CCSD(T)-corrected RPA+rSE//r²SCAN+rVV10 run on HfCl4 adsorbed on low-cristobalite SiO2(101) with a surface Cl density of 4.9 nm⁻², coverage 0.61 per nm², intact (remark: not checked against measurements) finished: adsorption energy (negative if bound) = -0.37 eV